Computed values

r2SCAN+rVV10 run on MFM capacitor at V = 0 (film: Pca21 ZrO₂ (001), both electrodes: W (110)), 8 cation planes thick, bcc W strained to fit the film, abrupt single-domain model, polarization counted from cubic fluorite, with 1/2 H added for each outermost cation at its top interface, polarized away from the top interface, planes counted from the interface that the polarization points away from (remark: not checked against measurements) finished: out-of-plane polar displacement of cations relative to anions in cation layer 2 = 0.28 Å, out-of-plane polar displacement of cations relative to anions in cation layer 3 = 0.30 Å, out-of-plane polar displacement of cations relative to anions in cation layer 4 = 0.30 Å, out-of-plane polar displacement of cations relative to anions in cation layer 5 = 0.31 Å, out-of-plane polar displacement of cations relative to anions in cation layer 6 = 0.31 Å, out-of-plane polar displacement of cations relative to anions in cation layer 7 = 0.31 Å
r2SCAN-D4/SMD//B3LYP-D4 run on conversion of H₂O and Cd(OH)(SeH)(H₂O)₂ to Cd(OH)₂(H₂O)₂ and SeH₂ in an aqueous medium, purely implicit solvation in pure water, undissociated molecules at 1 M (remark: checked against only a few measurements) finished: reaction free energy at 25 °C = 85.1 kJ mol⁻¹
PBEsol ΔSCF on r2SCAN+rVV10 geometries run on uncovered (111) face of copper, Si atom (in C3H9Si; bonded to 3 C, and to 3 Cu of the surface) of the adsorbed product of the step SiHMe3 → SiMe3* + H*, areal coverage of 1.14 per square nanometer (remark: its lab check passed, but had no case like this; the product may have lower forms) finished: binding energy of the Si 2p3/2 photoemission line (zero at the Fermi level, calibrated using one measured line) = 99.60 eV
PBE0-D3(BJ)//ωB97X-D3(BJ) run on gas-phase dissociative ionization e⁻ + Co(CO)(NO)(py) → Co(NO)(py) + CO⁺ + 2 e⁻, py: pyridine (remark: not checked against measurements; the double hybrid and the other functionals disagree) finished: thermodynamic threshold energy at 0 K = 15.35 eV
r2SCAN on r2SCAN+rVV10 geometries run on (111) facet of Y₂O₃ in the bixbyite structure, hydroxylated to 3.1 bridging OH per nm², surface O atom (bonded to H and Y, and to Al of the adsorbate; 1.0 Å above the adsorbate-free surface's top heavy atom) beside the adsorbed product of the step O-H* + AlMe3 → O-AlMe2* + CH4, areal coverage of 0.52 per square nanometer (remark: the product may have lower forms) finished: Bader atomic charge q(O) in the electronic ground state = -1.47 e, O Bader charge (core-hole state, incl. hole charge) = -0.86 e
r2SCAN run on wurtzite GaN (P63mc), B on Ga's site next to Mn on Ga's site, charge +2, Cs symmetry finished: mean B–N distance (defect B to 3 N neighbours) = 1.532 Å, total spin magnetic moment = 2 Bohr magnetons
PBE0-D3(BJ)//ωB97X-D3(BJ) run on the gas-phase dissociative electron attachment e⁻ + As(NEt2)2(OH) → As(NEt2)(OH) + NEt2⁻ (remark: not checked against measurements) finished: thermodynamic threshold energy at 0 K = 1.78 eV
r2SCAN-D4//ωB97X-D3(BJ) run on protolysis reaction PtF₆(g) + (CH₃)₂NNH₂(g) → Pt(CH₃N(CH₃)NH)F₅(g) + HF(g) (remark: the same calculation in ωB97M-V missed its lab check on transition metals' reaction enthalpies; strong spin-orbit coupling is left out) finished: ΔH_rxn at 298 K = -357.1 kJ mol⁻¹
harmonic transition-state theory on optB88-vdW//rev-vdW-DF2 run on SiH(CH₃)₃* → SiH(CH₃)₂* + CH₃* on molybdenum(110) with a preadsorbed acac layer of 2.3 acac per nm², 1.75 nm² cell, acac: acetylacetonate (remark: the same calculation in rev-vdW-DF2 missed its lab check on clean surfaces' barriers; the layer has a lower arrangement that the search missed; only an estimate, as no saddle converged; may be too fast, as any rise to the separated fragments isn't counted; further bonds break past the saddle) finished: log10 kf(200 °C) in s⁻¹ = -3.3, log10 kf(300 °C) in s⁻¹ = -0.9, log10 kf(400 °C) in s⁻¹ = 0.8, log10 of the probability of reaction per impinging gas molecule at 300 °C, provided the layer does not block it = -11.8
ωB97X-D3(BJ) run on the product complex of the gas-phase protolysis Ru(MeCp)2 + CH3OH → Ru(CH3O)(MeCp) + MeCpH, singlet; MeCpH: 1-methylcyclopentadiene finished: H–C distance (bond formed in the reaction) = 1.10 Å, hydrogen-carbon bond order from Mayer analysis for the bond that the reaction forms = 0.93
HSE06 ΔSCF on r2SCAN geometries run on β-Ga₂O₃, Zn_Ga-Gaᵢ associate, charge +2, on the Ga site with 4 O at 1.84 to 1.87 Å, atom: Ga with 4 O at 1.81 to 1.94 Å, part of the defect (remark: such values missed their lab check, which had only other elements) finished: ΔEB(Ga 2p) relative to the perfect-crystal Ga site average = 1.17 eV
optB88-vdW//rev-vdW-DF2 run on the reaction RuCp2(g) + 15/4 Al(CH3)3(g) → RuAl(s) + 11/4 AlCp(g) + 15/2 CH4(g) (remark: this method missed its lab check, putting depositions too far uphill) finished: electronic energy of reaction = -1.97 eV, Gibbs reaction energy at 200 °C, all gases at 1 bar each = -4.27 eV, Gibbs reaction energy at 300 °C, all gases at 1 bar each = -4.74 eV, Gibbs reaction energy at 400 °C, all gases at 1 bar each = -5.20 eV
DD-r2SCAN run on m-HfO₂, Sn_Hf-Hᵢ associate, total magnetic moment 0 μB for q = +1 and 1 μB for q = 0 (remark: one charge is never the lowest (negative U); from an extrapolated curve; such barriers missed their lab check, and real ones can be far lower) finished: classical electron capture barrier at charge +1 from the configuration coordinate diagram = 0.05 eV
HSE06 on r2SCAN geometries run on amorphous In-Ga-Zn oxide (In:Ga:Zn = 4:1:1), O atom (bonded to 1 In, 1 Ga and 1 Zn; to 2 In, 1 Ga and 1 Zn without the defect; 3.11 Å from the defect) at an O vacancy holding one H (charge +1; as H on metal; the missing O was bonded to 4 In; nearest metals In at 2.1 Å, In at 2.3 Å, In at 2.5 Å, In at 2.6 Å and Ga at 3.3 Å) (remark: such values missed their lab check; a learned potential made the glass) finished: ¹⁷O C_Q = 4.71 MHz
r2SCAN+rVV10 run on Re adatom on free-standing 1L 1H-MoSe₂ with a MoSe6 nanopore (one Mo and all six Se bonded to it absent) (remark: not checked against measurements; the empty opening is metastable; a trap on the path costs more to leave; leaving the opening costs more) finished: Eb for penetration through the sheet, from the landing site = 0.76 eV
r2SCAN ΔSCF on r2SCAN+rVV10 geometries run on a-InGaZnO₄ functionalized with OH at 6.9 groups/nm², O atom (in C2H7OSn; bonded to H and Sn; accepting an H bond from O, donating an H bond to O) of the adsorbed product of the step O-SnMe3* + H2O → O-SnMe2(OH)* + CH4 (earlier: SnMe4 binds at O-H and loses Me as CH4), areal coverage of 0.86 per square nanometer (remark: not checked against measurements; one small patch, and a learned potential made the glass; the surface is metastable, as it has a lower form; the product may have lower forms) finished: ΔEB(O 1s) relative to O bound to 2 H in H₂O(g) = -3.79 eV, initial-state contribution to the O 1s core-level shift relative to O bonded to 2 H in gas-phase H₂O = -0.48 eV, final-state contribution to the O 1s core-level shift relative to O bonded to 2 H in gas-phase H₂O = -3.31 eV
r2SCAN+rVV10 on r2SCAN geometries run on MoS₂ monolayer after addition of F at an areal density of 2.9 per square nanometre, recoil ejection of S2MoF3 from the surface, S₂MoF₃ with 2 S-Mo bonds to the surface given a translational kick straight out along the normal, its S starting 3.93 Å under the highest atom, in a 1.40 nm² cell at 0 K (remark: not checked against measurements) finished: ΔE for removal of neutral S₂MoF₃ to infinity (all atoms frozen) = 3.56 eV
BEEF-vdW on rev-vdW-DF2 geometries run on bare Ru(10-10), ordered monolayer of the carboxylic acid C13H26O2 (R-COOH → RCOO* + ½ H2, R = dodecyl), 4.36 molecules per nm², 1 per cell (remark: not checked against measurements) finished: energy of reaction per attached molecule starting from the unfunctionalised substrate and the gas (negative if downhill) = -2.36 eV, bare-substrate work function = 4.96 eV
ωB97M-V//ωB97X-D3(BJ) run on ligand-transfer intermediate in the gas-phase reaction W(CH₃)Cl₄ + Al(CH₃)₃ → W(CH₃)₂Cl₃ + Al(CH₃)₂Cl, doublet, old and new bonds simultaneously present (remark: not checked against measurements; strong spin-orbit coupling is left out) finished: enthalpy at 298 K with respect to the infinitely separated reactants = -85.6 kJ mol⁻¹
ωB97X-D3(BJ) run on gaseous NbF5(py)⁺, doublet, cation of: pentafluoro(pyridine)niobium finished: E_ZPE = 2.742 eV
RPBE on r2SCAN+rVV10 geometries run on Nb adatom on free-standing 1H-MoTe₂ monolayer with a Mo monovacancy (remark: not checked against measurements; leaving the opening costs more) finished: through-sheet diffusion barrier from the deepest site = 7.04 eV
r2SCAN on r2SCAN+rVV10 geometries run on pristine hexagonal La₂O₃(0001), C atom (bonded to H, O and 2 C) of intact adsorbed iPrOH, areal coverage of 0.83 per square nanometer (remark: a little less sure, as it converged slowly) finished: C Bader charge (core-hole state, incl. hole charge) = -0.57 e, Bader electron gain ΔN of the adsorbate in response to core ionization (overestimates the transferred charge) = 0.12
ωB97X-D3(BJ) run on gaseous Sc(allyl)3⁺, doublet, cation of: tris(allyl)scandium finished: E_ZPE = 5.658 eV
RPBE//rev-vdW-DF2 run on PH₂* on Al-terminated Ni₂Al₃(101̄1) (remark: the same calculation in rev-vdW-DF2 missed its lab check) finished: ΔE_form (ref. PH₃(g) and H₂(g)) = -1.11 eV
HSE06 run on diamond-cubic Ge (Fd3̄m), Ir_Ge, ground-state configuration in each charge state finished: change in defect formation energy at -1.5% volumetric strain under hydrostatic deformation, charge state +1, Fermi level at the VBM = -23 meV, change in defect formation energy at +1.5% volumetric strain under hydrostatic deformation, charge state +1, Fermi level at the VBM = 23 meV, change in defect formation energy at -2% biaxial strain in the (001) plane, most favorable orientation, charge state +1, Fermi level at the VBM = 41 meV, change in defect formation energy at +2% biaxial strain in the (001) plane, most favorable orientation, charge state +1, Fermi level at the VBM = 200 meV, formation enthalpy change of the defect in charge state +1 with uniaxial loading along [110] to -1% strain, preferred orientation, Fermi energy at the valence-band edge = 56 meV, formation enthalpy change of the defect in charge state +1 with uniaxial loading along [110] to +1% strain, preferred orientation, Fermi energy at the valence-band edge = 52 meV
rev-vdW-DF2 run on a 5-layer stack of BN in Ab Bc Ab Bc Ab stacking, sites lettered from the bottom, anions in capitals (remark: not checked against measurements; this method probably binds layers somewhat too strongly) finished: interlayer binding energy per van der Waals gap = 21.32 meV Å⁻²
r2SCAN+rVV10 run on bare MgO(100), band of the C-H stretch of CH3 bonded to N (the 2nd highest in wavenumber of 3 such; 2 modes per cell) at the reacting site after the step SiMe3(NMe2) → SiMe3* + NMe2*, 1.4 nm² cell (remark: not checked against measurements; the product may have lower forms) finished: out-of-plane IR intensity per cell = 160 km/mol
HSE06 on r2SCAN geometries run on anatase TiO₂ (I41/amd) with Ge at 6.25% of the Ti positions and a dopant density of 1.8 × 10²¹ /cm³, neutral dopants arranged periodically, fixed undoped r2SCAN cell, without spin-orbit interaction (remark: not checked against measurements) finished: ΔEV on doping (host-core aligned) = 0.015 eV, VBM spectral weight = 99 %, VBM weight on Ge = 0.0 %, dopant-induced CB edge shift (host-core reference) = 0.084 eV, conduction-band-edge spectral weight after doping = 89 %, fraction of the conduction band edge state on germanium = 0.0 %
r2SCAN+rVV10 run on uncovered (111) face of rhodium, band of the Rh-O stretch of O bonded to Mo and Rh (2 modes per cell) at the reacting site before the step MoO2Cl* → MoO2* + Cl* (earlier: MoO2Cl2 dissociates at its bond to Cl), lateral cell size 1.0 nm² (remark: such values missed their lab check in r2SCAN+rVV10) finished: harmonic vibrational frequency (intensity-weighted average) = 373 cm-1
r2SCAN on r2SCAN+rVV10 geometries run on a free-standing (0001) film of 6 cation layers cut from wurtzite (P63mc) AlN, 2×2 cell, with 1 × (OH⁻ added on the positive face and H⁺ added on the negative face) per 33 Å² cell (remark: not checked against measurements; unsure, as the film's gap is nearly or fully closed in r2SCAN+rVV10; it may have no barrier to the lower form; sensitive to the arrangement of H; only metastable) finished: vacuum level offset ΔE_vac (positive polar face minus negative polar face) = -3.53 eV
optB88-vdW//rev-vdW-DF2 run on dissociation of adsorbed NiCl₂ into adsorbed NiCl and Cl on CH₃-precovered Al/Ni-terminated NiAl(110) (7.5 CH₃/nm²), simulation cell of 0.94 nm² in the surface plane (remark: the same calculation in rev-vdW-DF2 missed its lab check on clean surfaces' barriers; the layer has a lower arrangement that the search missed; the saddle has no imaginary mode on a rigid slab; the layer rearranges into a higher form than its reference, and a lower one may exist; the barrier may be too low, as DFT didn't follow the whole path) finished: transition-state energy relative to the gas-phase reactant = -1.83 eV, ΔETS relative to the clean surface (gas-phase reference for both) = 1.03 eV
r2SCAN+rVV10 with PBEsol's Born charges and ε∞ run on SrZrO₃ (perovskite, 8 f.u. cell, 2 Hf in place of Zr), one quasi-random atomic arrangement, lattice vectors frozen at their stress-free values, symmetry P21/m, pseudo-cubic axes a, b, c from shortest to longest, one domain at 0 K (remark: this method missed its lab check) finished: lowest eigenvalue of ε(0) = 29.9, intermediate principal value of the static permittivity tensor = 33.7, largest principal zero-frequency dielectric constant = 34.0